Calculated properties

Boltzmann equation in r2SCAN, with Cs's mass set to 23 predicts that Cs4FeGa3S8 [No. 1] (temperature: 300, mass of: Cs, mass: 23.0) has a mean relative phonon linewidth at room temperature (BTE, r2SCAN, one element's mass changed) of 4.40 %, an off-diagonal share of the phonon thermal conductivity at room temperature from r2SCAN Boltzmann transport with one atomic species assigned a different mass of 14.00 %, a relative weight of four-phonon processes in the scattering of heat-conducting phonons at room temperature after changing the mass of one atomic species (r2SCAN Boltzmann transport) of 18.0 % and a mean free path Λ50 at which the normalized cumulative κ_lat reaches 0.5 (r²SCAN BTE, one element's mass modified, T = 300 K) of 6.9 nm.
Boltzmann equation in r2SCAN, with Hg's mass set to 69.7 gives GaHgSbTe [No. 160] (temperature: 300, mass of: Hg, mass: 69.7) a mean relative phonon linewidth at room temperature (BTE, r2SCAN, one element's mass changed) of 3.01 %, an off-diagonal share of the phonon thermal conductivity at room temperature from r2SCAN Boltzmann transport with one atomic species assigned a different mass of 1.85 %, a relative weight of four-phonon processes in the scattering of heat-conducting phonons at room temperature after changing the mass of one atomic species (r2SCAN Boltzmann transport) of 32.7 % and a mean free path Λ50 at which the normalized cumulative κ_lat reaches 0.5 (r²SCAN BTE, one element's mass modified, T = 300 K) of 21.9 nm.
Boltzmann equation in r2SCAN, with Th's mass set to 91.2 predicts that Ba6O8Th [No. 225] (temperature: 300, mass of: Th, mass: 91.2) has a mean relative phonon linewidth at room temperature (BTE, r2SCAN, one element's mass changed) of 8.24 %.
Boltzmann equation in r2SCAN, with Sn's mass set to 28.1 predicts that Cr4S8Sn [No. 216] (temperature: 300, mass of: Sn, mass: 28.1) has a mean relative phonon linewidth at room temperature (BTE, r2SCAN, one element's mass changed) of 0.57 %, an off-diagonal share of the phonon thermal conductivity at room temperature from r2SCAN Boltzmann transport with one atomic species assigned a different mass of 1.33 %, a relative weight of four-phonon processes in the scattering of heat-conducting phonons at room temperature after changing the mass of one atomic species (r2SCAN Boltzmann transport) of 4.1 % and a mean free path Λ50 at which the normalized cumulative κ_lat reaches 0.5 (r²SCAN BTE, one element's mass modified, T = 300 K) of 173.4 nm.
Boltzmann equation in r2SCAN, with O's mass set to 200 predicts that V8O [P42/mnm] (temperature: 300, mass of: O, mass: 200.0) has a mean relative phonon linewidth at room temperature (BTE, r2SCAN, one element's mass changed) of 0.43 %, an off-diagonal share of the phonon thermal conductivity at room temperature from r2SCAN Boltzmann transport with one atomic species assigned a different mass of 1.60 %, a relative weight of four-phonon processes in the scattering of heat-conducting phonons at room temperature after changing the mass of one atomic species (r2SCAN Boltzmann transport) of 4.1 % and a mean free path Λ50 at which the normalized cumulative κ_lat reaches 0.5 (r²SCAN BTE, one element's mass modified, T = 300 K) of 34.0 nm.
Boltzmann equation in r2SCAN+rVV10, with Li's mass set to 35.5 gives wurtzite ClLi (temperature: 300, mass of: Li, mass: 35.5) a mean relative phonon linewidth at room temperature (BTE, r2SCAN, one element's mass changed) of 2.65 %.
Boltzmann equation in r2SCAN, with Ag's mass set to 197 gives AgGdTe2 [No. 113] (temperature: 300, grain: 20, mass of: Ag, mass: 197.0) a mean relative phonon linewidth at room temperature (BTE, r2SCAN, one element's mass changed) of 6.04 %, an off-diagonal share of the phonon thermal conductivity at room temperature from r2SCAN Boltzmann transport with one atomic species assigned a different mass of 17.89 %, a relative weight of four-phonon processes in the scattering of heat-conducting phonons at room temperature after changing the mass of one atomic species (r2SCAN Boltzmann transport) of 13.1 % and a mean free path Λ50 at which the normalized cumulative κ_lat reaches 0.5 (r²SCAN BTE, one element's mass modified, T = 300 K) of 18.7 nm.
Boltzmann equation in r2SCAN+rVV10, with Hg's mass set to 112.4 gives CdHg2Te3 [No. 44] (temperature: 300, mass of: Hg, mass: 112.4) a mean relative phonon linewidth at room temperature (BTE, r2SCAN, one element's mass changed) of 8.12 %.
Boltzmann equation in r2SCAN+rVV10, with Hg's mass set to 65.4 predicts that As2HgSn [No. 122] (temperature: 300, mass of: Hg, mass: 65.4) has a mean relative phonon linewidth at room temperature (BTE, r2SCAN, one element's mass changed) of 3.70 %, an off-diagonal share of the phonon thermal conductivity at room temperature from r2SCAN Boltzmann transport with one atomic species assigned a different mass of 8.26 %, a relative weight of four-phonon processes in the scattering of heat-conducting phonons at room temperature after changing the mass of one atomic species (r2SCAN Boltzmann transport) of 39.2 % and a mean free path Λ50 at which the normalized cumulative κ_lat reaches 0.5 (r²SCAN BTE, one element's mass modified, T = 300 K) of 13.3 nm.
Boltzmann equation in r2SCAN, with Cr's mass set to 200 gives CrO7P2 [No. 4] (temperature: 300, mass of: Cr, mass: 200.0) a mean relative phonon linewidth at room temperature (BTE, r2SCAN, one element's mass changed) of 1.63 %, an off-diagonal share of the phonon thermal conductivity at room temperature from r2SCAN Boltzmann transport with one atomic species assigned a different mass of 5.29 %, a relative weight of four-phonon processes in the scattering of heat-conducting phonons at room temperature after changing the mass of one atomic species (r2SCAN Boltzmann transport) of 18.2 % and a mean free path Λ50 at which the normalized cumulative κ_lat reaches 0.5 (r²SCAN BTE, one element's mass modified, T = 300 K) of 32.6 nm.
Boltzmann equation in r2SCAN, with Mg's mass set to 157.2 predicts that Gd3MgO [No. 221] (temperature: 300, mass of: Mg, mass: 157.2) has a mean relative phonon linewidth at room temperature (BTE, r2SCAN, one element's mass changed) of 1.40 %, an off-diagonal share of the phonon thermal conductivity at room temperature from r2SCAN Boltzmann transport with one atomic species assigned a different mass of 1.77 %, a relative weight of four-phonon processes in the scattering of heat-conducting phonons at room temperature after changing the mass of one atomic species (r2SCAN Boltzmann transport) of 7.1 % and a mean free path Λ50 at which the normalized cumulative κ_lat reaches 0.5 (r²SCAN BTE, one element's mass modified, T = 300 K) of 23.6 nm.
Boltzmann equation in r2SCAN, with Y's mass set to 10 gives FeO7SbY2 [No. 74] (temperature: 300, mass of: Y, mass: 10.0) a mean relative phonon linewidth at room temperature (BTE, r2SCAN, one element's mass changed) of 8.19 %.
Boltzmann equation in r2SCAN, with Te's mass set to 183.8 gives NiO4Te [No. 13] (temperature: 300, mass of: Te, mass: 183.8) a mean relative phonon linewidth at room temperature (BTE, r2SCAN, one element's mass changed) of 0.95 %, an off-diagonal share of the phonon thermal conductivity at room temperature from r2SCAN Boltzmann transport with one atomic species assigned a different mass of 1.51 %, a relative weight of four-phonon processes in the scattering of heat-conducting phonons at room temperature after changing the mass of one atomic species (r2SCAN Boltzmann transport) of 2.8 % and a mean free path Λ50 at which the normalized cumulative κ_lat reaches 0.5 (r²SCAN BTE, one element's mass modified, T = 300 K) of 74.2 nm.
Boltzmann equation in r2SCAN, with Sn's mass set to 28.1 gives Fe2SnS4 [Pnma] (temperature: 300, grain: 50, mass of: Sn, mass: 28.1) a mean relative phonon linewidth at room temperature (BTE, r2SCAN, one element's mass changed) of 5.36 %, an off-diagonal share of the phonon thermal conductivity at room temperature from r2SCAN Boltzmann transport with one atomic species assigned a different mass of 32.93 %, a relative weight of four-phonon processes in the scattering of heat-conducting phonons at room temperature after changing the mass of one atomic species (r2SCAN Boltzmann transport) of 17.8 % and a mean free path Λ50 at which the normalized cumulative κ_lat reaches 0.5 (r²SCAN BTE, one element's mass modified, T = 300 K) of 7.4 nm.
Boltzmann equation in r2SCAN, with P's mass set to 75 gives P2Sn2Sr [No. 166] (temperature: 300, mass of: P, mass: 75.0) a mean relative phonon linewidth at room temperature (BTE, r2SCAN, one element's mass changed) of 1.14 %, an off-diagonal share of the phonon thermal conductivity at room temperature from r2SCAN Boltzmann transport with one atomic species assigned a different mass of 3.02 %, a relative weight of four-phonon processes in the scattering of heat-conducting phonons at room temperature after changing the mass of one atomic species (r2SCAN Boltzmann transport) of 7.7 % and a mean free path Λ50 at which the normalized cumulative κ_lat reaches 0.5 (r²SCAN BTE, one element's mass modified, T = 300 K) of 19.2 nm.
Boltzmann equation in r2SCAN+rVV10, with Hg's mass set to 65.4 predicts that HgRuO4 [P2/c] (temperature: 300, mass of: Hg, mass: 65.4) has a mean relative phonon linewidth at room temperature (BTE, r2SCAN, one element's mass changed) of 2.71 %, an off-diagonal share of the phonon thermal conductivity at room temperature from r2SCAN Boltzmann transport with one atomic species assigned a different mass of 7.21 %, a relative weight of four-phonon processes in the scattering of heat-conducting phonons at room temperature after changing the mass of one atomic species (r2SCAN Boltzmann transport) of 9.3 % and a mean free path Λ50 at which the normalized cumulative κ_lat reaches 0.5 (r²SCAN BTE, one element's mass modified, T = 300 K) of 13.5 nm.